{"formula": "W2Pt2AlCu", "sg": "P21/m", "xc": "GGA-PBEsol", "electronic DOS in a window of about ±0.4 eV centered on the Fermi energy [states/eV per atom]": 0.535}
{"formula": "Nb15Ti", "sg": "Pm-3m", "case": "ε_biax = +0.8% in the (110) plane", "xc": "r²SCAN", "electronic DOS in a window of about ±0.4 eV centered on the Fermi energy [states/eV per atom]": 1.411, "strain-induced change in total energy [meV per atom]": 1.298, "average of the two in-plane principal stresses (tension taken as positive) [GPa]": 1.054}